DD-PBE0 on HSE06 geometries predicts that Cu substituting for Si in 3C-silicon carbide (F4̄3m) (3C polytype, charge +1, spin 1, about C3v symmetry, nucleus: Si with 4 C at 1.88 to 1.89 Å, 3.06 Å from the atom with the most spin, mean of 3 alike) has a net spin on the atom (in its Voronoi cell) of 0.003 electrons.
HSE gives the complex formed by Mg substituting for Hf and N substituting for O in monoclinic hafnia (charge 0, spin 1/2, on the O site with 3 Hf at a mean 2.08 Å, about C1 symmetry, nucleus: Hf with 6 O at 2.09 to 2.19 Å and 1 N at 2.21 Å, 2.21 Å from the atom with the most spin) a net spin on the atom (in its Voronoi cell) of -0.007 electrons, a net s spin on the atom (in its PAW sphere) of -0.001 electrons, a net p spin on the atom (in its PAW sphere) of -0.001 electrons and a net d spin on the atom (in its PAW sphere) of -0.008 electrons.